DFT (r2SCAN) predicts that sodium bromate (space group P213) has a shear modulus of 18.8 GPa, a Young's modulus of 47.3 GPa, a Poisson ratio of 0.26, a density of 3.38 g/cm³, a hydrostatic bulk modulus of 32.6 GPa and a universal anisotropy index of 0.09. When it is measured, the shear modulus is 16.68 GPa (cubic, single crystal, 298 K, Hill average of single-crystal constants, adiabatic, ultrasonic pulse), the Poisson's ratio is 0.263 (cubic, single crystal, 300 K, Hill average of single-crystal constants, adiabatic, ultrasonic pulse), the density is 3.34 g/cm³ (cubic) and the bulk modulus is 30.9 GPa (single crystal, 298 K, from single-crystal elastic constants). DFT (r2SCAN) predicts that Fe3GaSn2 (space group P6/mmm) has a reflectance (450 nm) of 50 %, a reflectance (550 nm) of 52 %, a reflectance (633 nm) of 51 % and a reflectance (650 nm) of 51 %.